InGaSe2 (R3m) by DFT (LDA) -> formation energy -0.5 eV per atom